DFT results

At the DFT-LDA level, the (010) surface of Ga2GeSiO7 (space group Cm) (8.1 Å film) (remark: doubtful: it includes the strain energy of another functional's geometry) shows an E_surf of 1.79 J m-2.
At the SevenNet-0+D3(BJ) (machine-learned potential) level, the (110) facet of zinc-blende CdSe (6.4 Å film) shows an E_surf of 0.47 J m-2.
At the GGA-PBEsol level, the (11-20) facet of La2CCl (space group R-3m, No. 166) (3.8 Å film) shows an E_surf of 0.80 J m-2.
At the GGA-PBE level, the (11-20) facet of In3P2As (space group P3m1, No. 156) (4.3 Å film) shows an E_surf of 0.42 J m-2.
At the MACE-MPA-0 (machine-learned potential) level, the (010) facet of B33 ZrNi (space group Cmcm, No. 63) (9.9 Å film) shows an E_surf of 1.44 J m-2.
According to DFT-LDA, the (001) surface of Nb5Te4 (space group I4/m) (5.5 Å film) (remark: doubtful: it includes the strain energy of another functional's geometry) has an E_surf of 1.34 J m-2.
At the SevenNet-l3i5 (machine-learned potential) level, the (100) facet of TaNbN2 (space group Imm2, No. 44) (8.9 Å film) shows an E_surf of 2.62 J m-2.
At the GGA-PBEsol level, the (11-20) surface of NiGe (space group R-3m) (8.4 Å film) shows an E_surf of 0.97 J m-2.
At the MACE-MPA-0 (machine-learned potential) level, the (11-20) surface of TaMoC2 (space group P-6m2) (7.4 Å film) shows an E_surf of 2.84 J m-2.
At the GGA-PBE level, the (10-10) facet of 1T-NiTe2 (space group P-3m1, No. 164) (13.3 Å film) shows an E_surf of 0.44 J m-2.
At the WC level, the (001) surface of rock-salt PbTe (space group Fm-3m) (16.1 Å film) shows an E_surf of 0.28 J m-2.
According to PET-OMAD-S (machine-learned potential), the (11-20) facet of InGa2AlAs4 (space group R3m, No. 160) (8.3 Å film) has an E_surf of 0.60 J m-2.
At the GGA-PBE level, the (11-20) facet of Ca2N (space group R-3m, No. 166) (7.2 Å film) shows an E_surf of 0.77 J m-2.
According to GGA-PBEsol, the (100) facet of LaFeGe3 (space group I4mm, No. 107) (4.3 Å film) has an E_surf of 1.25 J m-2.
According to GGA-PBEsol, the (001) surface of beta-SbO2 (space group C2/c) (6.5 Å film) has an E_surf of 1.28 J m-2.
At the GGA-PBEsol level, the (11-20) facet of VNbN2 (space group P-6m2, No. 187) (5.7 Å film) shows an E_surf of 3.10 J m-2.